DFT results

a relaxation time of 10 fs in r2SCAN with spin-orbit coupling gives orthorhombic TlGaAs2 (Pmc2_1) (temperature: 300, doping: 20) a doping-optimized n-type power factor at room temperature for a 10 fs scattering time of 1.4 μW/(cm K²) and a p-type PF_max (300 K, τ = 10 fs) of 3.3 μW/(cm K²). a relaxation time of 10 fs in r2SCAN with spin-orbit coupling gives tetragonal HoAgPF (P4/nmm) (temperature: 300, doping: 20) a doping-optimized n-type power factor at room temperature for a 10 fs scattering time of 2.3 μW/(cm K²) and a p-type PF_max (300 K, τ = 10 fs) of 11.0 μW/(cm K²).